Task: estimate the Meep, on r2SCAN result for hexagonal Ti3W2ReSi12 (P6_422).
Answer: transmittance of the wire-grid polariser at a wavelength of 365 nm 58 %

Q: What does an index that was given by hand give for Heusler Ru2ZrSn (gap: HSE06, wavelength: 365, period: 100, width: 30, height: 150) (remark: with an index that was given by hand)?
A: The transmittance of the wire-grid polariser at a wavelength of 365 nm is 58 %, the real part of the film's complex refractive index at 365 nm is 4.02 and the k (film, λ = 365 nm) is 2.49.

Task: estimate the Meep, on r2SCAN with the gap of HSE06 result for Ca3Mg2Al4Si4P2 (C2/m).
Answer: transmittance of the wire-grid polariser at a wavelength of 365 nm 58 %